Computed values

Within DD-r²SCANH with spin-orbit coupling, AgHgGaSe3 (C2221, #20) is found to have a calculated band gap of 1.7 eV. Measurements on As2Te2Se (amorphous) find an optical gap of 0.83 eV (298 K, glass; edge at 15% transmission, 0.178 cm thick (absorption about 8 cm-1), optical transmission). Within vdW-DF-cx, As2Te2Se (R-3m, #166) is found to have a calculated band gap of 0.2 eV. Within r²SCAN+rVV10, TaGe (Pnma, #62) is found to have a calculated band gap of 0.0 eV. Experiment gives SnO2 (P42/mnm) a band gap of 3.7 eV (rutile). Within DFT-HSE06, rutile SnO2 (P42/mnm, #136) is found to have a calculated band gap of 2.9 eV. CsLuS2 (R-3m, #166) was studied in DFT-r2SCAN, where its calculated band gap equals 2.4 eV. Within DFT-HSE06, Zn2GaSbO6 (R3, #146) is found to have a calculated band gap of 3.5 eV. Within DFT-HSE06, Si2O3F2 (P213, #198) is found to have a calculated band gap of 8.3 eV. LiPdTl2 (P4/mmm) was studied in DFT-r2SCAN, where its calculated band gap equals 0.0 eV. SrAgAs (P63/mmc, #194) was studied in DFT-HSE06, where its calculated band gap equals 0.4 eV. Within DFT-HSE06, MgCN2 (R3m, #160) is found to have a calculated band gap of 5.0 eV. Within DFT-HSE06, Ge3As2Te6 (R-3m) is found to have a calculated band gap of 0.4 eV. β-KBH4 was studied in DFT-HSE06, where its calculated band gap equals 7.4 eV. Within DFT-HSE06, chalcopyrite ZnGeSb2 is found to have a calculated band gap of 0.6 eV. K2AgNbS4 (Fddd, #70) was studied in DFT-HSE06, where its calculated band gap equals 3.1 eV. CaGe2As2 (R-3m, #166) was studied in DFT-HSE06, where its calculated band gap equals 0.0 eV. γ-MgH2 (Pbcn) was studied in DFT-HSE06, where its calculated band gap equals 4.7 eV.